Computed values

Calculations on Ta_Si at the coincidence-site-lattice interface between Si-terminated CoSi<sub>2</sub>(111) and bilayer graphene (1 solute atom/1.10 nm², supercell matching 3:7 surface cells, rotation θ = 10.9°, ε(graphene) = 0.1%, 0.1%) with RPBE+D4 (remark: not checked against measurements; an idealized interface, with no sites tried inside the graphene) yield an E<sub>seg</sub> at the most stable segregation site, relative to a substitutional site in bulk CoSi<sub>2</sub> (negative if bound) of -0.45 eV.